1. clean (111) surface of copper, Cl atom (bonded to Si) of intact adsorbed SiCl3, surface coverage 1.14 nm⁻²: PBEsol ΔSCF on r²SCAN+rVV10 geometries (remark: not checked against measurements) Cl 2p3/2 BE shift (after adding the work function of the surface without adsorbates, reference: Cl attached to H in HCl vapor) -3.45 eV
2. clean (111) surface of rhodium, Cl atom (bonded to 3 Rh of the surface; one of 2 alike) of the adsorbed product of the step SiH2Cl* → SiH2* + Cl* (earlier: SiH2Cl2 dissociates at its bond to Cl), surface coverage 1.01 nm⁻²: r²SCAN ΔSCF on r²SCAN+rVV10 geometries (remark: not checked against measurements; the product may have lower forms) Cl 2p3/2 BE shift (after adding the work function of the surface without adsorbates, reference: Cl attached to Si in SiH2Cl2 vapor) -2.80 eV, Cl 2p3/2 BE shift, initial-state part (adsorbate-free surface WF added, reference: Cl bonded to Si in gas-phase SiH2Cl2) 0.93 eV, electronic relaxation part of the work-function-corrected chlorine 2p3/2 XPS shift vs. Cl attached to Si in SiH2Cl2 vapour (Φ of the adsorbate-free surface added) -3.73 eV
3. α-cristobalite SiO2(101) with 2.4 OSiMe3 and 2.4 OH per nm², Cl atom (in Cl2OS; bonded to S; Cl-S 2.06 Å) of reacted SOCl2 (turned into CH3Cl2OS (with CH3 from the slab, on Si)), coverage 0.61 per nm²: PBEsol ΔSCF on r²SCAN+rVV10 geometries (remark: not checked against measurements; one of several forms of this termination; other products may be lower; less sure, as electrons probably drifted into a level that the hole pulls down) Cl 2p3/2 binding energy shift relative to Cl bonded to S in gas-phase SOCl2 -1.62 eV
4. OH-terminated m-HfO2(001) (7.6 bridging OH nm⁻²), Cl atom (in Cl5Si2; bonded to Si, and to Hf of the surface; accepting an H bond from O) of the adsorbed product of the step O-H* + Si2Cl6 → O-Si(SiCl3)Cl2* + HCl (SiCl3 = trichlorosilyl), surface coverage 0.95 nm⁻²: HSE06 ΔSCF on r²SCAN+rVV10 geometries (remark: not checked against measurements; the product may have lower forms) Cl 2p3/2 binding energy shift relative to Cl bonded to Si in gas-phase Si2Cl6 -2.53 eV